Calculated properties

r²SCAN run on orthorhombic EuYNi2Ge4 (space group Amm2) finished: Eu 5d orbital occupancy per atom = 2.0, band center ε_5d − EF of occupied Eu states = -3.49 eV, Eu 4f orbital occupancy per atom = 6.7, band center ε_4f − EF of occupied Eu states = -0.42 eV, Y 4d orbital occupancy per atom = 2.1, band center ε_4d − EF of occupied Y states = -2.74 eV
r²SCAN run on rhombohedral Zr2Cu5Zn12 (space group R-3m) (remark: metallic, and in good metals electrons carry most of the heat) finished: bulk modulus divided by modulus of rigidity = 1.97, longitudinal elastic wave velocity (vl) = 5.08 km s⁻¹, transverse sound velocity = 2.79 km s⁻¹, average acoustic velocity = 3.11 km s⁻¹, Debye characteristic temperature = 384 K, minimum lattice thermal conductivity = 1.0 W/(m K)